Q: What does r2SCAN give for an O atom (bonded to 2 Ga and 1 Zn at 1.83 to 2.00 Å) in In-Ga-Zn oxide (amorphous, 1:3:2 metal atomic ratio) (pristine structure from quench run 2) (remark: such values missed their lab check; a learned potential made the glass)?
A: The ¹⁷O quadrupolar coupling constant C_Q is 5.35 MHz and the asymmetry parameter of the nuclear quadrupole interaction is 0.42.

Q: What does HSE06-D3(BJ)//r2SCAN+rVV10 give for an inhibitor layer of butanal (bound by butanal → C4H8O*, opening a bond of the surface) on amorphous Si3N4, surface groups: 4.3 NH2/nm² + 4.3 NH/nm² (1.16 nm² supercell) (remark: r2SCAN+rVV10 missed its lab check on layers' densities and losses; one more molecule would fit; one patch of a glass that a learned potential made; the slab has a lower form; this layer may not form)?
A: The saturation coverage, until sites run out or further molecules gain over 0.5 eV less than the first is 0.9 molecules per nm².

Task: estimate the LAK on r2SCAN geometries result for an In atom (bonded to 6 O; 2.71 Å from the defect) at interstitial H (charge +1; as a hydroxyl; nearest metals Zn at 2.4 Å, Zn at 2.4 Å, In at 2.7 Å, In at 2.7 Å and In at 2.7 Å) in amorphous InGaZnO4 of low density (5.24 g/cm³) (remark: such values missed their lab check, which had only other elements; a learned potential made the glass).
Answer: ¹¹⁵In quadrupolar coupling constant C_Q -108 MHz

Task: estimate the RPBE//rev-vdW-DF2 result for the surface dissociation step Rh(CH2CHCH2)* + * → Rh(CH2CHCH)* + H* on Al/Rh-terminated RhAl(110).
Answer: reaction barrier measured from the adsorbed reactant 1.02 eV